Calculated properties

According to transition-state theory on HSE06-D3(BJ)//r2SCAN+rVV10, the reaction O-AlMeCl* + OH → O-AlCl(OH)* + Me (ligand's substitution by a radical; following O-H* + AlMe2Cl → O-AlMeCl* + CH4; the grafted Al is bonded to one O and one OH of the surface) on hydroxylated (101) surface of α-cristobalite SiO2, 4.9 OH nm⁻², all single silanols (1.63 nm² slab cell) (remark: not checked against measurements; a barrierless path may exist; the saddle may be that of another motion; the surface has already gained unpaired spins) has a log10[k(100 °C)/s⁻¹], starting from the adsorbed state of 7.8, a log10[k(200 °C)/s⁻¹], starting from the adsorbed state of 8.5, a log10[k(300 °C)/s⁻¹], starting from the adsorbed state of 8.9 and a log10[k(400 °C)/s⁻¹], starting from the adsorbed state of 9.2.
According to transition-state theory on r2SCAN+rVV10, the etch step (*P)2(*PBr)InBr → the surface without it + InBr(g) (InBr leaving; once the site has reacted with 1 Br2) on clean (110) surface of InP (lateral cell area of 1.47 nm²) (remark: not checked against measurements; a lower path may exist; a spin crossing wasn't calculated; the products lie above the transition state) has a log10 of the rate constant of the barrier-crossing step at 25 °C, with k in s⁻¹ of -28.4, a log10 of the rate constant of the barrier-crossing step at 250 °C, with k in s⁻¹ of -10.1 and a log10 of the rate constant of the barrier-crossing step at 600 °C, with k in s⁻¹ of -0.4.
At the transition-state theory on HSE06-D3(BJ)//r2SCAN+rVV10 level, the reaction BCl3(g) → BCl2* + Cl* (dissociative adsorption; BCl2 goes to the Ge rest atom and Cl to the Ge adatom) at an adatom and the nearest rest atom (bare Ge and bare Ge) on 2×2 adatom structure of clean Ge(111) (1.66 nm² slab cell) (remark: r2SCAN+rVV10 missed its lab check on barriers) shows a log10[k(300 °C)/s⁻¹], starting from the adsorbed state of 8.9, a log10[k(400 °C)/s⁻¹], starting from the adsorbed state of 9.5 and a log10[k(500 °C)/s⁻¹], starting from the adsorbed state of 9.9.
According to transition-state theory on HSE06-D3(BJ)//r2SCAN+rVV10 with a CCSD(T) cluster correction, the etch step (*N)2(*NH)SiF + HF(g) + H2O(g) → (*N)2SiF2···*NH2 + H2O(g) (HF adding across the Si-N back bond (to *NH), with H2O as the proton's relay; biaxially strained by -2%) on β-Si3N4(0001) with 6.0 NH2 and 6.0 NH per nm² (1.44 nm² cell) (remark: r2SCAN+rVV10 missed its lab check on barriers; other bonds change too; the products lie above the transition state) has a log base 10 of the per-second reaction rate constant of the adsorbed species at 25 °C of -13.8, a log base 10 of the per-second reaction rate constant of the adsorbed species at 250 °C of -2.6 and a log base 10 of the per-second reaction rate constant of the adsorbed species at 600 °C of 3.3.